Calculated properties

According to GGA-PBEsol, monoclinic Ag3As11 (space group Cm, no. 8) has a ΔE_f of 0.08 eV atom⁻¹.
According to GGA-PBEsol, orthorhombic CdZnLa2Cs2Te6 (space group Amm2, no. 38) has a ΔE_f of -1.12 eV atom⁻¹.
At the WC level, tetragonal AuTi3 (space group P4/mmm, no. 123) (-1% equibiaxial strain in (001)) shows a near-Fermi-level density of states (DOS, window half-width ≈ 0.2 eV) of 1.056 states/eV per atom and a Fermi-surface average of v_F of 1.994 10⁵ m/s.
At the HSE level, orthorhombic RhNiMg4 (space group Cmmm, no. 65) (-3% equibiaxial strain in (010)) shows a lowest zone-centre optic mode frequency (negative when imaginary) of 144.7 cm^-1.
According to GGA-PBEsol, rhombohedral Al3InAsSb3 (space group R3m, no. 160) (in the unit cell of GaAl3AsSb3) (remark: without LO-TO splitting) has a highest Γ-point phonon frequency of 365 cm^-1.
According to HSE, trigonal Tl3Pd2 (space group P-3m1, no. 164) has an elastic stiffness constant C33 of 136.2 GPa, an elastic stiffness constant C44 of 22.09 GPa, a polycrystalline Poisson's ratio ν (Hill average) of 0.355, a polycrystalline longitudinal sound velocity of 2.839 km s⁻¹, a S-wave velocity of the polycrystalline material of 1.347 km s⁻¹ and an elastic-constant Debye temperature T_D of 160.4 K.
According to PET-OMat-S (machine-learned potential), BaIr2BAs (space group I4mm) has an elastic stiffness constant C44 of 32.67 GPa, a polycrystalline Poisson's ratio ν (Hill average) of 0.242, a polycrystalline longitudinal sound velocity of 3.829 km s⁻¹, a S-wave velocity of the polycrystalline material of 2.233 km s⁻¹ and an elastic-constant Debye temperature T_D of 272.0 K.
At the SOGGA level, trigonal Cd2SrF6 (space group P-31m, no. 162) shows a static dielectric constant of 7.8.
According to GGA-PBEsol, tetragonal W3Mo2Ta (space group P4/mmm, no. 123) has a ρ_0λ within the basal plane of 8.306 10⁻¹⁶ Ω m², a ρλ along the c-axis of 8.633 10⁻¹⁶ Ω m², a polycrystalline Poisson's ratio ν (Hill average) of 0.304, a polycrystalline longitudinal sound velocity of 5.359 km s⁻¹, a S-wave velocity of the polycrystalline material of 2.844 km s⁻¹ and an elastic-constant Debye temperature T_D of 376.7 K.
According to GGA-PBEsol, rhombohedral BiSr2SbO6 (space group R-3, no. 148) (remark: without LO-TO splitting) has a highest Γ-point phonon frequency of 663 cm^-1.
At the r²SCAN0 level, trigonal ZnAgNaS2 (space group P3m1, no. 156) shows a theoretical E_g of 1.71 eV.
According to LDA, tetragonal Sr2SeF2 (space group I4/mmm, no. 139) has a lowest zone-centre optic mode frequency (negative when imaginary) of 100.4 cm^-1.
According to WC, tetragonal Al2Ta8SiGe (space group P422, no. 89) (remark: doubtful: it includes the strain energy of another functional's geometry) has a mixing energy relative to Ta4AlSi and Ta4AlGe in the I422 structure of -3.228 meV/atom.
According to rev-vdW-DF2, hexagonal Ga2PdAgTi2 (space group P-6m2, no. 187) (pressure: 12 GPa) has a theoretical E_g of 0.00 eV.
According to GGA-PBEsol, GaAl4N5 (space group I4/m) (at 16 GPa) (remark: doubtful: two programs disagree under PBEsol) has a lattice thermal conductivity (κ_xx + κ_yy + κ_zz)/3 at 300 K of 47.30 W/(m K), a lattice thermal conductivity in the c direction at 300 K of 47.77 W/(m K) and an average lattice thermal conductivity of the isotopically pure crystal at 300 K of 47.78 W/(m K).
At the LDA level, rhombohedral Sc2AsPO6 (space group R3m, no. 160) shows an elastic stiffness constant C13 of 67.95 GPa, an elastic stiffness constant C33 of 92.45 GPa, an elastic stiffness constant C44 of 24.09 GPa, a polycrystalline Poisson's ratio ν (Hill average) of 0.364, a polycrystalline longitudinal sound velocity of 6.295 km s⁻¹ and a S-wave velocity of the polycrystalline material of 2.913 km s⁻¹.
According to GGA-PBEsol, trigonal Ga3InP3As (space group P3m1, no. 156) has a mean atomic volume of 22.0 A^3/atom.
According to GGA-PBEsol, rhombohedral AlZn3Mg2 (space group R-3m, no. 166) has a near-Fermi-level density of states (DOS, window half-width ≈ 0.4 eV) of 0.324 states/eV per atom.
According to GGA-PBEsol, trigonal Ru3W2Ta4 (space group P-3m1, no. 164) has a bulk modulus K of 269 GPa.
At the r²SCAN level, orthorhombic Cu2Ca (space group Imma, no. 74) (in the unit cell of CaAu2) (remark: without LO-TO splitting) shows a highest Γ-point phonon frequency of 181 cm^-1.
At the r²SCAN level, monoclinic Rb2Cs2I3Br (space group Cm, no. 8) shows a conduction-band effective mass of 0.37 m0.
At the r²SCAN+D3(BJ) level, monoclinic Hg4TeSe3 (space group Pm, no. 6) shows a conduction-band effective mass of 0.11 m0.
According to r²SCAN, AlB2-type ZrB2 (under uniaxial strain of -0.8% in the [1-100] direction) has a near-Fermi-level density of states (DOS, window half-width ≈ 0.2 eV) of 0.096 states/eV per atom, an E(ε) − E(0) of 1.123 meV/atom and a tension-positive uniaxial stress of -4.463 GPa.
According to GGA-PBEsol, monoclinic ZnCd3S3Te (space group Pm, no. 6) (+1% equibiaxial strain in (010)) has a lowest zone-centre optic mode frequency (negative when imaginary) of 42.06 cm^-1.
At the HSE level, In2GeO (space group I-42d) (remark: without LO-TO splitting) shows a highest Γ-point phonon frequency of 328 cm^-1.
At the HSE level, orthorhombic CoCr3 (space group Pmmm, no. 47) shows a mean atomic volume of 10.9 A^3/atom.
At the HISS level, CuAlSnS4 (space group I-4) (remark: without LO-TO splitting) shows a highest Γ-point phonon frequency of 458 cm^-1.
According to SevenNet-0 (machine-learned potential), rhombohedral In2Pt3Te2 (space group R-3m, no. 166) (remark: without LO-TO splitting) has a highest Γ-point phonon frequency of 186 cm^-1.
At the GGA-PBEsol level, tetragonal CrV7 (space group I4/mmm, no. 139) (+1.5% equibiaxial strain in (001)) shows a near-Fermi-level density of states (DOS, window half-width ≈ 0.2 eV) of 1.586 states/eV per atom, an E(ε) − E(0) of 5.612 meV/atom and a ⟨σ_∥⟩ (tension positive) of 4.356 GPa.
At the HSE level, orthorhombic Al5WTi2 (space group Pmmm, no. 47) shows a near-Fermi-level density of states (DOS, window half-width ≈ 0.2 eV) of 0.380 states/eV per atom.
At the r²SCAN+rVV10 level, CaN2Cl2 (space group C2/m) (+2.4% biaxial strain in the (001) plane) shows a mean atomic volume of 26.1 A^3/atom.
According to LDA+SOC, rhombohedral CeNaS2 (space group R-3m, no. 166) (in the unit cell of NaCeSe2) has a highest spin magnetic moment among all atomic sites of 0.872 μB and a maximum magnitude of the site-projected orbital moment of 1.154 μB.